BF3/Rh(100) / r²SCAN+rVV10//rev-vdW-DF2 (remark: the same calculation in rev-vdW-DF2 missed its lab check on binding energies) / adsorption free energy in the harmonic approximation at 200 °C and 10 Pa 0.70 eV / adsorption free energy in the harmonic approximation at 300 °C and 10 Pa 0.90 eV / adsorption free energy in the harmonic approximation at 400 °C and 10 Pa 1.10 eV
Al(C2H5)Cl2 adsorbed on the Al-terminated NiAl(100) surface / RPBE//rev-vdW-DF2 (remark: the same calculation in rev-vdW-DF2 missed its lab check on binding energies) / adsorption free energy in the harmonic approximation at 200 °C and 10 Pa -0.34 eV / adsorption free energy in the harmonic approximation at 300 °C and 10 Pa -0.07 eV / adsorption free energy in the harmonic approximation at 400 °C and 10 Pa 0.20 eV
AlH2(N(CH3)2) on the Al/Ru-terminated RuAl(110) surface / RPBE//rev-vdW-DF2 (remark: the same calculation in rev-vdW-DF2 missed its lab check on binding energies) / adsorption free energy in the harmonic approximation at 200 °C and 10 Pa -1.93 eV / adsorption free energy in the harmonic approximation at 300 °C and 10 Pa -1.68 eV / adsorption free energy in the harmonic approximation at 400 °C and 10 Pa -1.44 eV
SiCl3F on the Si-terminated ZrSi2(021) surface (axes c < a < b) / rev-vdW-DF2 (remark: this method missed its lab check on binding energies) / adsorption free energy in the harmonic approximation at 200 °C and 10 Pa 0.86 eV / adsorption free energy in the harmonic approximation at 300 °C and 10 Pa 1.09 eV / adsorption free energy in the harmonic approximation at 400 °C and 10 Pa 1.33 eV
Al(dmap)(CH3)2 adsorbed on Al-terminated Ni2Al3(10-11), dmap: 1-dimethylamino-2-propoxide / optB88-vdW//rev-vdW-DF2 (remark: the same calculation in rev-vdW-DF2 missed its lab check on binding energies) / adsorption free energy in the harmonic approximation at 200 °C and 10 Pa -0.25 eV / adsorption free energy in the harmonic approximation at 300 °C and 10 Pa 0.03 eV / adsorption free energy in the harmonic approximation at 400 °C and 10 Pa 0.32 eV
fluorine adatom on the (100) face of HfN with both hafnium and nitrogen in the terminating layer / optB88-vdW//rev-vdW-DF2 (remark: the same calculation in rev-vdW-DF2 missed its lab check on binding energies) / adsorption free energy in the harmonic approximation at 200 °C and 10 Pa -5.38 eV / adsorption free energy in the harmonic approximation at 300 °C and 10 Pa -5.17 eV / adsorption free energy in the harmonic approximation at 400 °C and 10 Pa -4.96 eV
Al(CH3CH(CH2)CH3)2Cp adsorbed on Al-terminated D023-ZrAl3(110) / rev-vdW-DF2 (remark: this method missed its lab check on binding energies; some starts fell apart, so it may be short-lived) / adsorption free energy in the harmonic approximation at 200 °C and 10 Pa 0.10 eV / adsorption free energy in the harmonic approximation at 300 °C and 10 Pa 0.40 eV / adsorption free energy in the harmonic approximation at 400 °C and 10 Pa 0.70 eV
Cu(hfac)(vtms) adsorbed on Al/Cu-terminated θ-CuAl2(101), hfac: hexafluoroacetylacetonate, vtms: vinyltrimethylsilane, SiC5H12 / r²SCAN+rVV10//rev-vdW-DF2 (remark: the same calculation in rev-vdW-DF2 missed its lab check on binding energies; some starts fell apart, so it may be short-lived) / adsorption free energy in the harmonic approximation at 200 °C and 10 Pa -1.05 eV / adsorption free energy in the harmonic approximation at 300 °C and 10 Pa -0.75 eV / adsorption free energy in the harmonic approximation at 400 °C and 10 Pa -0.46 eV
CHCF/Ir(100) / optB88-vdW//rev-vdW-DF2 (remark: the same calculation in rev-vdW-DF2 missed its lab check on binding energies) / adsorption free energy in the harmonic approximation at 200 °C and 10 Pa -2.98 eV / adsorption free energy in the harmonic approximation at 300 °C and 10 Pa -2.71 eV / adsorption free energy in the harmonic approximation at 400 °C and 10 Pa -2.44 eV
C2H4 on the (001) face of Al/Cu-terminated η2-CuAl in the b < c < a setting / optB88-vdW//rev-vdW-DF2 (remark: the same calculation in rev-vdW-DF2 missed its lab check on binding energies) / adsorption free energy in the harmonic approximation at 200 °C and 10 Pa -0.25 eV / adsorption free energy in the harmonic approximation at 300 °C and 10 Pa 0.01 eV / adsorption free energy in the harmonic approximation at 400 °C and 10 Pa 0.26 eV